Computed values

Os$_4$Al$_{13}$ intermetallic (space group C2/m) | DFT (r2SCAN) | stiffness coefficient c$_{46}$ -14.5 GPa